Relaxed structures from a DFT study of MoO2(acac)2 adsorbed on Mo(321) precovered with 5.4 Al per nm²

They can include metastable forms and reference structures, such as a clean host or a free molecule. Learned potentials proposed many of the starting structures, and made any amorphous part.

A slab (Al9C10H14Mo100O6), relaxed in rev-vdW-DF2 with the first 45 atoms held:
139
Lattice="13.6343 0 0 -5.9991 12.2436 0 0 0 27.5" pbc="T T F"
Mo 0 0 6
Mo 2.363 1.36 6
Mo 4.727 2.721 6
Mo 7.09 4.081 6
Mo 9.453 5.442 6
Mo -1.818 6.802 6
Mo 0.545 8.162 6
Mo 2.909 9.523 6
Mo 5.272 10.883 6
Mo 9.271 0.291 6.841
Mo 11.635 1.652 6.841
Mo 0.364 3.012 6.841
Mo 2.727 4.373 6.841
Mo 5.09 5.733 6.841
Mo 7.453 7.093 6.841
Mo -3.818 8.454 6.841
Mo -1.454 9.814 6.841
Mo 0.909 11.175 6.841
Mo 4.908 0.583 7.683
Mo 7.272 1.943 7.683
Mo 9.635 3.304 7.683
Mo -1.636 4.664 7.683
Mo 0.727 6.025 7.683
Mo 3.09 7.385 7.683
Mo 5.454 8.745 7.683
Mo 7.817 10.106 7.683
Mo -3.454 11.466 7.683
Mo 0.545 0.875 8.525
Mo 2.909 2.235 8.525
Mo 5.272 3.595 8.525
Mo 7.635 4.956 8.525
Mo 9.998 6.316 8.525
Mo -1.272 7.677 8.525
Mo 1.091 9.037 8.525
Mo 3.454 10.397 8.525
Mo 5.817 11.758 8.525
Mo 9.817 1.166 9.366
Mo 12.18 2.526 9.366
Mo 0.909 3.887 9.366
Mo 3.272 5.247 9.366
Mo 5.636 6.608 9.366
Mo 7.999 7.968 9.366
Mo -3.272 9.328 9.366
Mo -0.909 10.689 9.366
Mo 1.454 12.049 9.366
Mo 3.095 0.104 10.195
Mo 5.449 1.466 10.204
Mo 7.805 2.823 10.194
Mo 10.176 4.177 10.19
Mo -1.091 5.54 10.215
Mo 1.264 6.9 10.202
Mo 3.635 8.259 10.189
Mo 5.995 9.619 10.194
Mo -5.275 10.974 10.197
Mo 1.101 1.775 11.033
Mo 12.375 0.432 11.063
Mo 3.467 3.163 11.073
Mo 5.82 4.517 11.079
Mo 8.199 5.879 11.063
Mo -3.074 7.229 11.06
Mo -0.722 8.591 11.062
Mo 1.652 9.96 11.057
Mo 4.016 11.324 11.062
Mo 8.038 0.715 11.903
Mo 10.399 2.064 11.91
Mo -0.878 3.42 11.903
Mo 1.471 4.774 11.92
Mo 3.829 6.141 11.939
Mo 6.223 7.508 11.904
Mo 8.591 8.859 11.903
Mo -2.688 10.222 11.9
Mo -0.318 11.599 11.898
Mo 1.775 7.778 12.648
Mo 3.61 0.97 12.715
Mo 5.968 2.328 12.704
Mo 8.338 3.679 12.666
Mo 10.715 5.022 12.663
Mo -0.552 6.382 12.728
Mo 4.154 9.127 12.672
Mo 6.523 10.467 12.673
Mo -4.736 11.844 12.679
Mo 1.627 2.642 13.517
Mo 12.922 1.255 13.555
Mo 6.394 5.388 13.575
Mo 8.758 6.74 13.589
Mo -2.511 8.082 13.605
Mo -0.152 9.451 13.585
Mo 2.215 10.838 13.575
Mo 4.549 12.188 13.6
Mo 3.971 4.001 13.689
Mo 6.204 0.26 14.289
Mo 8.516 1.644 14.316
Mo 10.874 2.992 14.302
Mo 4.377 7.109 14.286
Mo 6.752 8.439 14.302
Mo -4.535 9.798 14.313
Mo -2.172 11.079 14.271
Mo -0.322 4.234 14.423
Mo 2.01 5.774 14.433
Al -2.599 5.79 15.13
Al 2.2 8.638 15.093
Al 1.497 0.305 15.223
Al 6.218 3.177 15.243
Al 8.625 4.473 15.184
Al 4.528 9.921 15.184
Al 6.835 11.257 15.197
Al -0.32 7.277 15.265
Al 4.024 1.457 15.35
O 4.386 3.231 15.807
Mo 2.29 3.619 16.013
O 2.412 1.493 16.213
O 0.224 3.531 16.473
H 11.646 2.08 16.616
O 2.066 5.605 16.61
H 4.677 6.08 16.81
O -0.118 7.325 17.07
H 11.285 3.697 17.282
C 11.842 2.765 17.474
C 2.687 6.366 17.491
C -0.329 3.03 17.553
C 4.114 6.056 17.775
H -0.087 9.881 17.835
C 0.729 7.918 17.865
C 2.052 7.488 18.049
O 2.597 3.361 18.088
H 4.237 5.034 18.163
H 11.457 2.291 18.385
H 4.565 6.782 18.462
C 0.203 9.121 18.583
C 0.381 2.74 18.719
H 2.659 8.079 18.735
C 1.752 2.946 18.957
H -0.715 8.852 19.128
H 0.934 9.555 19.277
H -0.205 2.342 19.546
H 3.134 1.94 20.239
C 2.322 2.678 20.324
H 2.766 3.603 20.723
H 1.566 2.31 21.028

A slab (Al9C10H14Mo100O6, net moment 0.1 μB), relaxed in rev-vdW-DF2 with the first 45 atoms held:
139
Lattice="13.6343 0 0 -5.9991 12.2436 0 0 0 27.5" pbc="T T F"
Mo 0 0 6
Mo 2.363 1.36 6
Mo 4.727 2.721 6
Mo 7.09 4.081 6
Mo 9.453 5.442 6
Mo -1.818 6.802 6
Mo 0.545 8.162 6
Mo 2.909 9.523 6
Mo 5.272 10.883 6
Mo 9.271 0.291 6.841
Mo 11.635 1.652 6.841
Mo 0.364 3.012 6.841
Mo 2.727 4.373 6.841
Mo 5.09 5.733 6.841
Mo 7.453 7.093 6.841
Mo -3.818 8.454 6.841
Mo -1.454 9.814 6.841
Mo 0.909 11.175 6.841
Mo 4.908 0.583 7.683
Mo 7.272 1.943 7.683
Mo 9.635 3.304 7.683
Mo -1.636 4.664 7.683
Mo 0.727 6.025 7.683
Mo 3.09 7.385 7.683
Mo 5.454 8.745 7.683
Mo 7.817 10.106 7.683
Mo -3.454 11.466 7.683
Mo 0.545 0.875 8.525
Mo 2.909 2.235 8.525
Mo 5.272 3.595 8.525
Mo 7.635 4.956 8.525
Mo 9.998 6.316 8.525
Mo -1.272 7.677 8.525
Mo 1.091 9.037 8.525
Mo 3.454 10.397 8.525
Mo 5.817 11.758 8.525
Mo 9.817 1.166 9.366
Mo 12.18 2.526 9.366
Mo 0.909 3.887 9.366
Mo 3.272 5.247 9.366
Mo 5.636 6.608 9.366
Mo 7.999 7.968 9.366
Mo -3.272 9.328 9.366
Mo -0.909 10.689 9.366
Mo 1.454 12.049 9.366
Mo 3.089 0.105 10.2
Mo 5.447 1.468 10.193
Mo 7.814 2.821 10.196
Mo 10.175 4.184 10.211
Mo -1.088 5.544 10.198
Mo 1.269 6.896 10.203
Mo 3.627 8.257 10.202
Mo 5.988 9.609 10.199
Mo -5.27 10.986 10.195
Mo 12.369 0.405 11.029
Mo -0.706 8.593 11.048
Mo 1.11 1.796 11.062
Mo 3.459 3.157 11.074
Mo 5.834 4.525 11.065
Mo 8.191 5.871 11.06
Mo -3.082 7.233 11.062
Mo 1.654 9.962 11.066
Mo 4.012 11.316 11.063
Mo 8.043 0.71 11.911
Mo 10.395 2.063 11.902
Mo -0.897 3.407 11.872
Mo 1.458 4.781 11.948
Mo 3.822 6.14 11.941
Mo 6.223 7.495 11.91
Mo 8.561 8.862 11.891
Mo -2.683 10.237 11.885
Mo -0.317 11.596 11.899
Mo 3.622 0.958 12.68
Mo 5.985 2.318 12.668
Mo 8.354 3.674 12.686
Mo 10.717 5.018 12.696
Mo -0.571 6.423 12.724
Mo 1.781 7.764 12.671
Mo 4.15 9.109 12.683
Mo 6.529 10.477 12.69
Mo -4.749 11.846 12.71
Mo 12.904 1.274 13.498
Mo -2.54 8.118 13.515
Mo 1.634 2.615 13.633
Mo 4.025 4.022 13.552
Mo 6.396 5.386 13.599
Mo 8.759 6.731 13.607
Mo -0.141 9.478 13.581
Mo 2.194 10.843 13.597
Mo 4.564 12.159 13.569
Mo 6.161 0.283 14.318
Mo 8.53 1.636 14.298
Mo 4.349 7.092 14.295
Mo 6.737 8.445 14.321
Mo -4.543 9.719 14.265
Mo -2.15 11.129 14.282
Mo 10.965 2.903 14.444
Mo -0.369 4.298 14.351
Mo 1.942 5.739 14.518
Al 3.901 1.776 15.204
Al 6.285 3.119 15.182
Al 8.722 4.46 15.173
Al -2.647 5.887 15.2
Al -0.206 7.331 15.157
Al 2.152 8.606 15.169
Al 4.488 9.915 15.2
Al 6.779 11.238 15.235
Al 1.68 0.072 15.36
O 2.073 1.855 15.768
H 3.038 4.885 15.927
Mo 0 2.241 15.978
O 0.097 0.114 16.279
O -0.086 4.284 16.381
O -1.502 6.788 16.45
O 11.592 2.218 16.509
C 0.887 5.315 16.634
H 9.389 0.794 16.805
C 2.294 4.863 16.845
H 2.355 3.799 17.118
H 9.047 2.43 17.407
C 9.614 1.51 17.624
C 11.08 1.785 17.638
H 2.811 5.487 17.585
C 0.339 6.156 17.742
C -0.886 6.716 17.692
O 0.398 2.128 18.054
H -1.86 8.427 18.519
H 9.268 1.082 18.572
H 0.904 6.213 18.675
C 11.829 1.584 18.797
C -1.634 7.383 18.789
H -2.6 6.876 18.95
C -0.424 1.802 18.976
H 11.27 1.25 19.67
H -1.065 7.36 19.727
H 0.959 0.87 20.311
C 0.18 1.646 20.347
H 0.675 2.586 20.635
H -0.564 1.381 21.107

A slab (Al9C10H14Mo100O6), relaxed in rev-vdW-DF2 with the first 45 atoms held:
139
Lattice="13.6343 0 0 -5.9991 12.2436 0 0 0 27.5" pbc="T T F"
Mo 0 0 6
Mo 2.363 1.36 6
Mo 4.727 2.721 6
Mo 7.09 4.081 6
Mo 9.453 5.442 6
Mo -1.818 6.802 6
Mo 0.545 8.162 6
Mo 2.909 9.523 6
Mo 5.272 10.883 6
Mo 9.271 0.291 6.841
Mo 11.635 1.652 6.841
Mo 0.364 3.012 6.841
Mo 2.727 4.373 6.841
Mo 5.09 5.733 6.841
Mo 7.453 7.093 6.841
Mo -3.818 8.454 6.841
Mo -1.454 9.814 6.841
Mo 0.909 11.175 6.841
Mo 4.908 0.583 7.683
Mo 7.272 1.943 7.683
Mo 9.635 3.304 7.683
Mo -1.636 4.664 7.683
Mo 0.727 6.025 7.683
Mo 3.09 7.385 7.683
Mo 5.454 8.745 7.683
Mo 7.817 10.106 7.683
Mo -3.454 11.466 7.683
Mo 0.545 0.875 8.525
Mo 2.909 2.235 8.525
Mo 5.272 3.595 8.525
Mo 7.635 4.956 8.525
Mo 9.998 6.316 8.525
Mo -1.272 7.677 8.525
Mo 1.091 9.037 8.525
Mo 3.454 10.397 8.525
Mo 5.817 11.758 8.525
Mo 9.817 1.166 9.366
Mo 12.18 2.526 9.366
Mo 0.909 3.887 9.366
Mo 3.272 5.247 9.366
Mo 5.636 6.608 9.366
Mo 7.999 7.968 9.366
Mo -3.272 9.328 9.366
Mo -0.909 10.689 9.366
Mo 1.454 12.049 9.366
Mo 3.089 0.105 10.2
Mo 5.447 1.468 10.193
Mo 7.814 2.821 10.196
Mo 10.175 4.184 10.211
Mo -1.088 5.544 10.198
Mo 1.269 6.896 10.203
Mo 3.627 8.258 10.202
Mo 5.988 9.61 10.199
Mo -5.27 10.986 10.195
Mo 12.369 0.405 11.03
Mo -0.706 8.593 11.048
Mo 1.11 1.797 11.063
Mo 3.459 3.158 11.074
Mo 5.834 4.525 11.065
Mo 8.191 5.871 11.06
Mo -3.082 7.233 11.062
Mo 1.654 9.962 11.066
Mo 4.012 11.316 11.063
Mo 8.043 0.711 11.911
Mo 10.395 2.063 11.902
Mo -0.897 3.408 11.872
Mo 1.458 4.782 11.948
Mo 3.822 6.14 11.941
Mo 6.223 7.495 11.91
Mo 8.561 8.863 11.891
Mo -2.683 10.238 11.885
Mo -0.317 11.596 11.899
Mo 3.622 0.959 12.68
Mo 5.985 2.318 12.668
Mo 8.354 3.674 12.686
Mo 10.717 5.019 12.696
Mo -0.571 6.424 12.724
Mo 1.781 7.764 12.671
Mo 4.15 9.11 12.684
Mo 6.529 10.477 12.691
Mo -4.75 11.847 12.711
Mo 12.904 1.274 13.498
Mo -2.54 8.118 13.515
Mo 1.633 2.615 13.633
Mo 4.025 4.022 13.552
Mo 6.396 5.386 13.598
Mo 8.759 6.732 13.607
Mo -0.141 9.479 13.581
Mo 2.194 10.844 13.597
Mo 4.564 12.16 13.57
Mo 6.161 0.284 14.318
Mo 8.53 1.637 14.297
Mo 4.349 7.093 14.295
Mo 6.737 8.446 14.321
Mo -4.543 9.72 14.265
Mo -2.15 11.13 14.282
Mo 10.965 2.904 14.445
Mo -0.369 4.299 14.35
Mo 1.942 5.74 14.518
Al 3.902 1.776 15.204
Al 6.285 3.12 15.182
Al 8.722 4.461 15.172
Al -2.647 5.889 15.2
Al -0.206 7.331 15.156
Al 2.152 8.607 15.169
Al 4.488 9.916 15.2
Al 6.779 11.241 15.237
Al 1.68 0.072 15.361
O 2.074 1.856 15.767
H 3.038 4.886 15.927
Mo 0.001 2.243 15.978
O 0.097 0.117 16.281
O -0.086 4.286 16.38
O -1.503 6.79 16.449
O 11.595 2.225 16.51
C 0.887 5.318 16.634
H 9.385 0.824 16.83
C 2.294 4.865 16.845
H 2.354 3.801 17.119
H 9.05 2.466 17.416
C 9.616 1.546 17.641
C 11.082 1.819 17.648
H 2.811 5.49 17.584
C 0.339 6.159 17.741
C -0.886 6.718 17.692
O 0.405 2.142 18.053
H -1.856 8.433 18.516
H 9.271 1.131 18.595
H 0.905 6.216 18.674
C 11.83 1.644 18.812
C -1.633 7.388 18.788
H -2.6 6.884 18.949
C -0.421 1.854 18.984
H 11.27 1.337 19.694
H -1.063 7.365 19.726
H 0.98 0.985 20.345
C 0.181 1.741 20.36
H 0.649 2.7 20.631
H -0.56 1.476 21.123

A slab (Al9C10H14Mo100O6, net moment 0.4 μB), relaxed in rev-vdW-DF2 with the first 45 atoms held:
139
Lattice="13.6343 0 0 -5.9991 12.2436 0 0 0 27.5" pbc="T T F"
Mo 0 0 6
Mo 2.363 1.36 6
Mo 4.727 2.721 6
Mo 7.09 4.081 6
Mo 9.453 5.442 6
Mo -1.818 6.802 6
Mo 0.545 8.162 6
Mo 2.909 9.523 6
Mo 5.272 10.883 6
Mo 9.271 0.291 6.841
Mo 11.635 1.652 6.841
Mo 0.364 3.012 6.841
Mo 2.727 4.373 6.841
Mo 5.09 5.733 6.841
Mo 7.453 7.093 6.841
Mo -3.818 8.454 6.841
Mo -1.454 9.814 6.841
Mo 0.909 11.175 6.841
Mo 4.908 0.583 7.683
Mo 7.272 1.943 7.683
Mo 9.635 3.304 7.683
Mo -1.636 4.664 7.683
Mo 0.727 6.025 7.683
Mo 3.09 7.385 7.683
Mo 5.454 8.745 7.683
Mo 7.817 10.106 7.683
Mo -3.454 11.466 7.683
Mo 0.545 0.875 8.525
Mo 2.909 2.235 8.525
Mo 5.272 3.595 8.525
Mo 7.635 4.956 8.525
Mo 9.998 6.316 8.525
Mo -1.272 7.677 8.525
Mo 1.091 9.037 8.525
Mo 3.454 10.397 8.525
Mo 5.817 11.758 8.525
Mo 9.817 1.166 9.366
Mo 12.18 2.526 9.366
Mo 0.909 3.887 9.366
Mo 3.272 5.247 9.366
Mo 5.636 6.608 9.366
Mo 7.999 7.968 9.366
Mo -3.272 9.328 9.366
Mo -0.909 10.689 9.366
Mo 1.454 12.049 9.366
Mo 3.093 0.098 10.209
Mo 5.45 1.456 10.197
Mo 7.814 2.818 10.19
Mo 10.172 4.176 10.192
Mo -1.099 5.531 10.194
Mo 1.275 6.904 10.19
Mo 3.63 8.27 10.204
Mo 5.988 9.628 10.195
Mo -5.273 10.983 10.195
Mo -0.721 8.577 11.029
Mo 12.382 0.441 11.061
Mo 1.112 1.79 11.063
Mo 3.47 3.152 11.06
Mo 5.832 4.52 11.052
Mo 8.195 5.884 11.067
Mo -3.08 7.237 11.062
Mo 1.65 9.96 11.07
Mo 4.002 11.318 11.075
Mo 8.003 0.691 11.937
Mo 10.37 2.061 11.924
Mo -0.874 3.414 11.9
Mo 1.483 4.778 11.894
Mo 3.862 6.157 11.894
Mo 6.221 7.521 11.903
Mo 8.584 8.874 11.911
Mo -2.691 10.229 11.908
Mo -0.342 11.577 11.915
Mo 3.644 0.938 12.699
Mo 5.993 2.336 12.671
Mo 8.326 3.686 12.662
Mo 10.696 5.027 12.67
Mo -0.562 6.401 12.674
Mo 1.789 7.761 12.707
Mo 4.156 9.124 12.7
Mo 6.529 10.483 12.669
Mo -4.726 11.834 12.683
Mo -0.191 9.442 13.512
Mo 4.576 12.175 13.547
Mo 12.938 1.303 13.587
Mo 1.658 2.65 13.588
Mo 4.021 4.022 13.562
Mo 6.386 5.391 13.578
Mo 8.725 6.762 13.596
Mo -2.53 8.069 13.558
Mo 2.163 10.786 13.645
Mo 10.904 3.018 14.286
Mo -0.367 4.355 14.312
Mo 1.997 5.642 14.261
Mo 4.382 7.065 14.289
Mo 6.699 8.451 14.317
Mo -4.567 9.802 14.305
Mo 8.547 1.638 14.424
Mo 6.189 0.356 14.475
Mo -2.106 11.063 14.462
Al 1.623 0.376 15.159
Al 3.917 1.819 15.166
Al 6.279 3.203 15.161
Al 8.634 4.525 15.163
Al -2.653 5.815 15.197
Al -0.341 7.089 15.219
Al 4.385 9.976 15.243
Al 6.814 11.284 15.182
Al 2.193 8.259 15.326
O 2.53 10.045 15.775
Mo 0.435 10.354 16.019
O 0.595 8.245 16.227
O 9.122 1.219 16.348
O -1.605 10.284 16.517
O 6.62 0.079 16.584
H -3.836 8.815 16.557
H -4.16 10.406 17.302
C -3.627 9.453 17.45
C -2.159 9.676 17.543
C 8.982 1.427 17.597
C 6.594 0.719 17.752
H 4.522 1.195 17.837
H 10.562 2.82 17.916
O 0.739 10.061 18.108
H 11.02 1.129 18.152
C 7.725 1.331 18.252
C 10.214 1.857 18.334
H -4.027 8.94 18.334
C 5.293 0.727 18.48
C -1.435 9.252 18.66
H -1.055 11.948 18.688
C -0.065 9.473 18.91
H 7.658 1.743 19.259
H 5.36 1.29 19.419
H 10.048 1.964 19.413
H -2.005 8.744 19.436
H 1.272 8.23 20.006
C 0.537 9.024 20.213
H 1.088 9.858 20.671
H -0.213 8.645 20.917

A slab (Al9C10H14Mo100O6, net moment 0.3 μB), relaxed in rev-vdW-DF2 with the first 45 atoms held:
139
Lattice="13.6343 0 0 -5.9991 12.2436 0 0 0 27.5" pbc="T T F"
Mo 0 0 6
Mo 2.363 1.36 6
Mo 4.727 2.721 6
Mo 7.09 4.081 6
Mo 9.453 5.442 6
Mo -1.818 6.802 6
Mo 0.545 8.162 6
Mo 2.909 9.523 6
Mo 5.272 10.883 6
Mo 9.271 0.291 6.841
Mo 11.635 1.652 6.841
Mo 0.364 3.012 6.841
Mo 2.727 4.373 6.841
Mo 5.09 5.733 6.841
Mo 7.453 7.093 6.841
Mo -3.818 8.454 6.841
Mo -1.454 9.814 6.841
Mo 0.909 11.175 6.841
Mo 4.908 0.583 7.683
Mo 7.272 1.943 7.683
Mo 9.635 3.304 7.683
Mo -1.636 4.664 7.683
Mo 0.727 6.025 7.683
Mo 3.09 7.385 7.683
Mo 5.454 8.745 7.683
Mo 7.817 10.106 7.683
Mo -3.454 11.466 7.683
Mo 0.545 0.875 8.525
Mo 2.909 2.235 8.525
Mo 5.272 3.595 8.525
Mo 7.635 4.956 8.525
Mo 9.998 6.316 8.525
Mo -1.272 7.677 8.525
Mo 1.091 9.037 8.525
Mo 3.454 10.397 8.525
Mo 5.817 11.758 8.525
Mo 9.817 1.166 9.366
Mo 12.18 2.526 9.366
Mo 0.909 3.887 9.366
Mo 3.272 5.247 9.366
Mo 5.636 6.608 9.366
Mo 7.999 7.968 9.366
Mo -3.272 9.328 9.366
Mo -0.909 10.689 9.366
Mo 1.454 12.049 9.366
Mo 3.095 0.101 10.197
Mo 5.45 1.465 10.201
Mo 7.808 2.827 10.191
Mo 10.175 4.181 10.188
Mo -1.095 5.545 10.21
Mo 1.269 6.906 10.205
Mo 3.632 8.26 10.205
Mo 5.992 9.618 10.204
Mo -5.279 10.97 10.201
Mo 1.1 1.766 11.03
Mo 12.377 0.431 11.06
Mo 3.471 3.157 11.062
Mo 5.821 4.518 11.074
Mo 8.196 5.885 11.061
Mo -3.077 7.232 11.058
Mo -0.718 8.592 11.068
Mo 1.652 9.955 11.057
Mo 4.019 11.322 11.06
Mo 8.04 0.719 11.893
Mo 10.402 2.067 11.906
Mo -0.879 3.421 11.899
Mo 1.464 4.772 11.881
Mo 3.822 6.137 11.938
Mo 6.196 7.503 11.931
Mo 8.591 8.858 11.906
Mo -2.691 10.219 11.9
Mo -0.319 11.599 11.894
Mo 3.612 0.966 12.717
Mo 5.977 2.325 12.688
Mo 8.344 3.68 12.663
Mo 10.713 5.027 12.663
Mo -0.552 6.376 12.713
Mo 1.792 7.784 12.712
Mo 4.141 9.12 12.68
Mo 6.516 10.467 12.689
Mo -4.736 11.836 12.689
Mo 1.631 2.636 13.495
Mo 12.93 1.267 13.562
Mo 3.987 3.983 13.643
Mo 6.39 5.381 13.555
Mo 8.756 6.739 13.592
Mo -2.513 8.081 13.608
Mo -0.156 9.461 13.583
Mo 2.224 10.871 13.562
Mo 4.563 12.221 13.588
Mo 6.206 0.256 14.289
Mo 8.518 1.657 14.315
Mo 10.875 3.001 14.295
Mo 6.746 8.441 14.293
Mo -4.518 9.801 14.323
Mo -2.169 11.08 14.275
Mo -0.333 4.236 14.426
Mo 1.993 5.677 14.364
Mo 4.315 7.08 14.446
Al -2.602 5.792 15.139
Al 2.204 8.779 15.13
Al 4.596 9.988 15.129
Al 1.524 0.358 15.23
Al 6.241 3.159 15.22
Al 8.619 4.476 15.186
Al -0.331 7.256 15.236
Al 6.889 11.284 15.2
Al 4.042 1.455 15.365
O 4.414 3.243 15.778
Mo 2.324 3.618 15.982
H 5.265 6.325 16.04
O 2.455 1.495 16.273
O 2.127 5.674 16.42
O 0.277 3.583 16.491
C 3.047 6.74 16.469
H 11.694 2.191 16.784
C 4.449 6.39 16.879
O 0.071 7.487 16.983
C 2.435 7.929 17.157
H 4.488 5.366 17.28
H 11.365 3.827 17.398
C 1.093 8.164 17.465
C 11.925 2.901 17.607
C -0.242 3.167 17.624
H 4.873 7.105 17.595
H 3.151 8.564 17.684
H 0.084 10.023 17.747
O 2.708 3.507 18.052
C 0.712 9.328 18.331
H 11.576 2.47 18.553
H 1.581 9.867 18.727
C 0.5 2.973 18.788
C 1.88 3.189 18.974
H 0.095 8.961 19.166
H -0.064 2.651 19.662
H 3.251 2.259 20.322
C 2.478 3.042 20.347
H 2.979 3.98 20.629
H 1.729 2.79 21.106
